Computed values

formula & functional & remark & rate constant k(25 °C) per path for hops along the step's lower edge [s⁻¹] & rate constant k(100 °C) per path for hops along the step's lower edge [s⁻¹] & rate constant k(250 °C) per path for hops along the step's lower edge [s⁻¹] & rate constant k(400 °C) per path for hops along the step's lower edge [s⁻¹] \\
\hline
Ni/Ru(0001) (single adatom, B step, triangular microfacet) & transition-state theory on PBEsol & the same calculation in r2SCAN+rVV10 missed its lab check on barriers & 2400 & 140000 & 1.5e+07 & 1.9e+08 \\